Calculated properties

polar orthorhombic zirconia, substitutional Ce on the Zr site
functional: r2SCAN
net atomic charge of Ce from Bader analysis, defect charge state +2: 2.41 e
net atomic charge of Ce from Bader analysis, defect charge state 0: 2.41 e
net atomic charge of Ce from Bader analysis, defect charge state -1: 2.15 e